Calculated properties

Crystal  Space group  Method  Remark  Magnetization M [μB per atom]
orthorhombic EuIrSi  No. 62  r2SCAN  -  0.00
cubic Au3Fe4Pt9  No. 221  r2SCAN  -  0.00
Cr(SO4)Cl  P4/nmm  r2SCAN  -  0.00
tetragonal Co3Se2  No. 134  r2SCAN  -  0.00
CaFe2Os2B4  P-4  PBE  -  0.24
monoclinic Co2O2(SO4)·3H2O  No. 9  HSE06  -  0.00
CrVTe2I  Pnma  r2SCAN  -  1.20
huntite-type neodymium iron borate  -  r²SCAN+U  4f moments left out  0.00
tetragonal BeCl4Eu  No. 88  r2SCAN  -  1.17
tetragonal CuLi3S2  No. 122  HSE06  -  0.00
RbCuMnTe2  I-4m2  r²SCAN+rVV10  -  0.00
orthorhombic AsBaKPd  No. 62  r2SCAN  -  0.00